With r2SCAN on HSE06 geometries, we obtain for interstitial H in diamond-cubic Ge (space group Fd-3m) (at the measured lattice, charge 0, spin 1/2, about D3d symmetry, nucleus: Ge with 1 H at 1.68 Å and 3 Ge at 2.41 to 2.42 Å, with the most spin, mean of 2 alike) (remark: this charge is never the stable one; probably depends on the cell's size; the isotropic part lacks core polarization) an isotropic ⁷³Ge hyperfine constant of -52.5 MHz and a ⁷³Ge anisotropic hf coupling A_aniso (A∥ = A_iso + 2A_aniso) of -8.35 MHz.